Crystal, Space group, Case, Method, "Magnetic ions' share of the states at the poorer edge of the gap by DMFT, taken as 0 if there is no gap or a wide band sets it [%]"
monoclinic GaMnCuSe3, #8, -, r2SCAN+DMFT at 600 K, 0.00
monoclinic Ga3FeMn2, #12, "double counting: fixed, bands: pbesol, kelvin: 600", PBEsol+DMFT at 600 K with a fixed double counting, 0.00